Simulation summary

DD-PBE0 gives N_O in a-InGaZnO4 (at an O site originally bonded to Ga at 1.88 Å, Zn at 2.06 Å, Ga at 2.15 Å, In at 2.18 Å) (remark: a learned potential made the glass; not checked against measurements, and a related check on crystals missed; one site in one model; may include the glass's own relaxation; includes a lasting rearrangement of the glass) a (+/−) transition level below the conduction band of 1.42 eV and a (+/−) transition level above the valence band of 1.88 eV.